Calculated properties

## 9R-barium germanate
LDA results
hole mass (harmonic mean over directions): 1.598 m_e

## WMoTe4 (space group Cmm2), sheet, 2 layers
MS1 results
electron affinity: 3.8 eV

## Au2LaNi (001) surface (space group Cmcm, #63), 15.0 Å thick
HISS results
work function: 4.2 eV

## Mo3V4 (0001) surface (space group R-3m, #166), 12.4 Å thick
HSE results
remark: doubtful: it includes the strain energy of another functional's geometry
surface energy: 3.2 J/m²